Simulation summary

| formula | symmetry | system | method | remark | result | expt. |
|---|---|---|---|---|---|---|
| SrCu2O3 | Cmmm | F substituting for O (3-fold site), 8.33% F | vdW-DF-cx | - | density of electronic states g(E) within roughly 0.4 eV on either side of the Fermi level 0.308 states/eV per atom | - |
| Bi4 La2 Rh1 | P-4m2 | neutral V_{Bi} defect (site 3 of 3), 28-atom supercell | DFT-r2SCAN | - | maximum host-atom displacement Δr_max 0.260 Å | - |
| Ru1 Si1 Zr1 | Cc | neutral V_{Zr} defect (9-fold site), 36-atom supercell | DFT-HSE06 | - | density of electronic states g(E) within roughly 0.4 eV on either side of the Fermi level 0.286 states/eV per atom | - |
| Cs2 Rh2 S1 Se3 | Cm | - | DFT-r2SCAN | - | cell volume per atom 25 A^3/atom | - |
| GeSi3 | P-4m2 | (100) surface, 13.6 Å film, hydrogen-capped | HSEsol | - | valence band maximum below the vacuum level 4.9 eV | - |
| (1 0 0)-oriented S1 Se1 Te1 Zn3 surface | Imm2 | 4.0-Å-thick slab | DFT-r2SCAN | - | avg. NN distance rNN 2.345 Å; film thickness (nucleus to nucleus) 3.857 Å; separation of the closest pair of atoms 2.239 Å | - |
| (0 0 1)-oriented Au3 Pd8 surface | C2/m | 9.7-Å-thick slab | DFT-r2SCAN | - | surface formation energy 1.6 J/m^2 | - |
| Eu1 P2 Ru2 | I4/mmm | Os_{Ru} defect, 1/10 substitution | DFT-PBEsol | - | cell parameter a 4.028 Å; cell length c 9.895 Å; average distance from the impurity site to the 4 nearest atoms 2.329 Å; relative variation of the volume per atom 0.132 % | - |
| (1 1 0)-oriented Nb1 O4 V1 surface | C2/c | 8.8-Å-thick slab | DFT-r2SCAN | - | conduction band minimum below the vacuum level 4.4 eV | - |
| Cu2 Ge1 Te4 Zn1 | I-4 | Nb_{Cu} defect (site 2 of 2), 1/8 substitution | DFT-HSE06 | doubtful: it includes the strain energy of another functional's geometry | substitutional energy 1.8 eV | - |
| Br1 Cl1 Cs2 F2 | I4mm | neutral V_{Cs} defect (site 2 of 2), 30-atom host supercell, chemical potentials taken from the elemental phases | DFT-PBEsol | - | defect formation energy 5.2 eV | - |
| (1 1 0)-oriented ordered Sn0.25Ge0.75 surface | Pmm2 | 10.6 Å thick hydrogen-passivated film | DFT-HSE06 | - | computed smallest valence-to-conduction band gap at the same k-point 1.482 eV | - |
| AgBiW2O8 (silver bismuth tungstate) | I-4 | neutral H_{i} defect, 24-atom supercell | r²SCAN-L | - | net μ_spin per cell 1 μB; largest single-site spin moment (m_max) 0.718 μB | - |
| ordered Mo0.75W0.25 | Fm-3m | - | DFT-PBEsol | - | compression modulus 290 GPa | - |
| Cs3AuGe4 | Pmmn | (100) surface, 17.8 Å film | DFT-r2SCAN | - | conduction band minimum below the vacuum level 1.9 eV | - |
| cinnabar-type mercury telluride | - | - | HSEsol | - | computed maximum gap around the Fermi energy 0.752 eV; computed occupied-unoccupied gap 0.752 eV | HgTe (F-43m): band gap = 0.0 eV (300 K) |
| As1 S6 Sb3 | Pmc21 | free-standing 2D crystal, 1 ML | vdW-DF2 | - | ΔEf -0.2 eV/atom | - |
| In5 La3 Ni1 | P31m | Tl_{In} defect (9-fold site), 1/15 substitution | r²SCAN+SOC | doubtful: it includes the strain energy of another functional's geometry | substitutional energy 0.1 eV | - |
| 6H-zinc sulfide | - | Si_{S} defect (site 1 of 3), 1/24 substitution | DFT-PBEsol | - | substitutional energy 4.3 eV | - |
| (1 0 0)-oriented Al1 As2 In2 P1 surface | I-4m2 | 8.3-Å-thick slab | SCAN+rVV10 | - | conduction band minimum below the vacuum level 3.9 eV | - |
| NiGeO3 | R-3 | (11-20) surface, 7.4 Å film | rigid-ion Morse (force field) | - | surface formation energy 1.9 J/m^2 | - |
| Zr4Fe3RuCo16 | P-43m | - | PBEsol+DMFT | - | maximum dynamically screened moment of a d shell in the paramagnetic state 2.643 μB; maximum instantaneous local moment of a d shell 2.825 μB | - |
| Al1 In4 P1 Sb4 | R3m | - | DFT-HSE06 | - | density of electronic states g(E) within roughly 0.4 eV on either side of the Fermi level 0.034 states/eV per atom | - |
| (0 0 1)-oriented Ir3 Ti4 surface | P-1 | 11.7-Å-thick slab | DFT-r2SCAN | - | density of electronic states g(E) within roughly 0.2 eV on either side of the Fermi level 0.820 states/eV per atom | - |
| Ni2 Si2 Zr1 | I4/mmm | Ir_{Ni} defect, 1/10 substitution | DFT-HSE06 | - | density of electronic states g(E) within roughly 0.4 eV on either side of the Fermi level 0.377 states/eV per atom | - |
| Fe1 Ta1 | Pm-3m | neutral Fe_{Ta} defect, 32-atom supercell, Ta-rich conditions | SOGGA | doubtful: it includes the strain energy of another functional's geometry | defect formation energy 1.2 eV | - |
| Mg3RhZn8 | Cm | neutral Zn vacancy (site 3 of 4), 36-atom cell | SG4 | doubtful: a label or description may not fit the structure that was computed | density of electronic states g(E) within roughly 0.4 eV on either side of the Fermi level 0.274 states/eV per atom | - |
| ordered Si0.5Ge0.5O2 | I-4 | - | PET-OMAD-S (machine-learned potential) | - | mixing energy relative to SiO2 and GeO2 in the I-42d structure 11.98 meV per atom | - |
| 2H-copper aluminum oxide | P63/mmc | Tl_{Al} defect, 1/18 substitution | DFT-r2SCAN | - | substitutional energy 8.5 eV | - |
| Al1 Ga3 Li8 Rh4 | P-43m | Cd_{Ga} defect, 1/6 substitution | MACE-MPA-0 (machine-learned potential) | - | substitutional energy 1.0 eV | - |
| Al1 Ba1 F1 Si1 | P4/nmm | - | r²SCAN+D4+SOC | - | cell volume per atom 22 A^3/atom | - |
| (1 0 0)-oriented Al2 In1 N1 P2 surface | Imm2 | 7.5-Å-thick slab | SG4 | - | valence band maximum below the vacuum level 5.4 eV | - |